First-principles data

trigonal GaBP2 (P3m1) by PBEsol (remark: doubtful) -> static ε_r 11.2
rhombohedral TiSiC2 (R3m) by PBEsol -> static ε_r 20.1
tetragonal MgGeN2 (magnesium germanium nitride) (I-42d) by PBEsol -> static ε_r 9.3
cubic K4HF3 (Pm-3m) by PBEsol -> static ε_r 6.4
trigonal ZnBeSeTe (P3m1) by PBEsol -> static ε_r 9.3
tetragonal ZrCO4 (I4_1/amd) by PBEsol -> static ε_r 13.9
tetragonal BeLiPS4 (I-4) by PBEsol -> static ε_r 7.4
tetragonal ordered ZnS0.5Se0.5 (P-4m2), biaxially strained by +1.5% in the (001) plane by PBEsol -> static ε_r 9.8
cubic PdHfSi (F-43m) by PBEsol -> static ε_r 21.1
LiBPbO4 (I-4) by PBEsol -> static ε_r 11.2
cubic ordered Ba0.25Sr0.75S (Pm-3m) by PBEsol -> static ε_r 13.3
antifluorite Rb2S (Fm-3m), at 6 GPa by PBEsol -> static ε_r 5.1
trigonal CdBeSSe (P3m1) by PBEsol (remark: doubtful) -> static ε_r 10.0
cubic Li2NaAs (Fm-3m) by PBEsol -> static ε_r 16.0
orthorhombic ordered Sn0.75Si0.25O2 (Immm) by PBEsol -> static ε_r 14.7
trigonal Mg2CaAs2 (P-3m1), 4 GPa by PBEsol -> static ε_r 14.4